Calculated properties

| Formula | System | Functional | Remark | Result |
|---|---|---|---|---|
| non-crystalline Ga-Zn oxide of metal composition Ga:Zn = 2:1 | Zn atom (bonded to 4 O; 2.80 Å from the defect) at interstitial H (charge +1; as a hydroxyl; nearest metals Zn at 2.3 Å, Ga at 2.4 Å, Zn at 2.8 Å, Ga at 3.0 Å and Ga at 3.1 Å) | HSE06 on r2SCAN geometries | such values missed their lab check; a learned potential made the glass | quadrupole coupling C_Q of ⁶⁷Zn -9.3 MHz |
| non-crystalline In-Zn oxide of metal composition In:Zn = 1:3 | Zn atom (bonded to 5 O at 1.94 to 2.44 Å), non-defective cell, melt-quench realization 7 | LAK on r2SCAN geometries | such values missed their lab check; a learned potential made the glass | quadrupole coupling C_Q of ⁶⁷Zn 24.1 MHz |
| amorphous Ga-Zn oxide (Ga:Zn = 1:1) | Zn atom (bonded to 4 O; 2.52 Å from the defect) at interstitial H (charge -1; as a hydroxyl; nearest metals Zn at 2.2 Å, Zn at 2.3 Å, Zn at 2.4 Å, Zn at 2.5 Å and Zn at 2.8 Å) | LAK on r2SCAN geometries | such values missed their lab check; a learned potential made the glass; metals trap two of the electrons; includes a lasting rearrangement of the glass; the sign means little, as η is near 1 | quadrupole coupling C_Q of ⁶⁷Zn -14.0 MHz |
| a-InGaZnO (In:Ga:Zn = 10:1:1) | Zn atom (bonded to 4 O; 2.40 Å from the defect) at interstitial H (charge -1; as a hydroxyl; nearest metals In at 2.3 Å, Zn at 2.4 Å, In at 2.5 Å, In at 2.7 Å and In at 2.9 Å) | HSE06 on r2SCAN geometries | such values missed their lab check; a learned potential made the glass; it may ionize in a larger cell; metals trap two of the electrons, and in HSE06 such forms are almost never as stable as charge +1; includes a lasting rearrangement of the glass | quadrupole coupling C_Q of ⁶⁷Zn 30.8 MHz |
| non-crystalline In-Zn oxide of metal composition In:Zn = 1:1 | Zn atom (bonded to 4 O; 2.85 Å from the defect) at interstitial H (charge -1; as a hydroxyl; nearest metals In at 2.2 Å, Zn at 2.3 Å, Zn at 2.3 Å, Zn at 2.5 Å and Zn at 2.8 Å) | HSE06 on r2SCAN geometries | such values missed their lab check; a learned potential made the glass; it may ionize in a larger cell; metals trap two of the electrons, and in HSE06 such forms are almost never as stable as charge +1 | quadrupole coupling C_Q of ⁶⁷Zn 21.4 MHz |
| non-crystalline In-Zn oxide of metal composition In:Zn = 1:5 | Zn atom (bonded to 4 O at 1.94 to 2.00 Å) (the higher in coupling of 2 such), non-defective cell, melt-quench realization 3 | r2SCAN with semicore states | such values missed their lab check; a learned potential made the glass | quadrupole coupling C_Q of ⁶⁷Zn 18.5 MHz |
| non-crystalline In-Zn oxide of metal composition In:Zn = 1:2 | Zn atom (bonded to 4 O; to 3 O without the defect; 3.70 Å from the defect) at an O vacancy holding two H (charge +2; as one H on metal and a hydroxyl; the missing O was bonded to 2 In and 1 Zn; nearest metals Zn at 1.9 Å, In at 2.0 Å, In at 2.0 Å, In at 3.2 Å and Zn at 3.9 Å) | HSE06 on r2SCAN geometries | such values missed their lab check; a learned potential made the glass | quadrupole coupling C_Q of ⁶⁷Zn 43.5 MHz |
| a-InGaZnO (In:Ga:Zn = 1:3:6) | Zn atom (bonded to 4 O; 2.90 Å from the defect) at an O vacancy holding one H (charge +1; as H on metal; the missing O was bonded to 4 Zn; nearest metals Zn at 2.0 Å, Zn at 2.0 Å, Zn at 2.9 Å, Zn at 2.9 Å and Zn at 3.3 Å) | HSE06 on r2SCAN geometries | such values missed their lab check; a learned potential made the glass; the sign means little, as η is near 1 | quadrupole coupling C_Q of ⁶⁷Zn 24.4 MHz |
| non-crystalline Ga-Zn oxide of metal composition Ga:Zn = 1:2 | Zn atom (bonded to 4 O; to 5 O without the defect; 2.33 Å from the defect) at an O vacancy holding one H (charge +1; as H on metal; the missing O was bonded to 1 Ga and 3 Zn; nearest metals Ga at 1.7 Å, Zn at 2.2 Å, Zn at 2.3 Å, Zn at 2.6 Å and Zn at 3.4 Å) | r2SCAN | such values missed their lab check; a learned potential made the glass | quadrupole coupling C_Q of ⁶⁷Zn -25.9 MHz; field-gradient asymmetry η 0.79 |
| amorphous In-Zn oxide (In:Zn = 2:1) | Zn atom (bonded to 4 O at 1.92 to 2.07 Å), defect-free, quenched sample 3 | LAK on r2SCAN geometries | such values missed their lab check; a learned potential made the glass | quadrupole coupling C_Q of ⁶⁷Zn 21.5 MHz |
| amorphous Ga-Zn oxide (Ga:Zn = 1:5) | Zn atom (with a share of the trapped electrons; neighbours O at 1.99, 2.00 and 2.12 Å; nearest metal Ga at 2.43 Å; 2.71 Å from the defect) at interstitial H (charge -1; as a hydroxyl; nearest metals Zn at 2.4 Å, Zn at 2.6 Å, Zn at 2.7 Å, Zn at 2.7 Å and Zn at 2.7 Å) | HSE06 on r2SCAN geometries | such values missed their lab check; a learned potential made the glass; metals trap two of the electrons, and in HSE06 such forms are almost never as stable as charge +1; includes a lasting rearrangement of the glass | quadrupole coupling C_Q of ⁶⁷Zn -22.6 MHz; field-gradient asymmetry η 0.78 |
| a-InGaZnO (In:Ga:Zn = 1:1:2) | Zn atom (bonded to 5 O; 3.17 Å from the defect) at an O vacancy (charge +2; the missing O was bonded to 2 Ga and 1 Zn; nearest metals Zn at 2.6 Å, Ga at 2.9 Å, Ga at 3.0 Å, Zn at 3.1 Å and Zn at 3.2 Å) | HSE06 on r2SCAN geometries | such values missed their lab check; a learned potential made the glass; includes a lasting rearrangement of the glass | quadrupole coupling C_Q of ⁶⁷Zn -28.5 MHz |